At the LDA level, Sc3GaN4 (space group Imm2) shows a computed Eg (direct) of 1.419 eV.

According to PET-OMAD-S (machine-learned potential), Al2In2PSb3 (space group R3m) has a C44 of 19.56 GPa, a ν_VRH of 0.305, a hardness (Vickers, empirical estimate) of 3.413 GPa, a polycrystalline longitudinal elastic wave velocity vl of 4.091 km/s, a transverse sound velocity vt of the polycrystalline aggregate of 2.168 km/s and an elastic-constant Debye temperature TD of 233.9 K.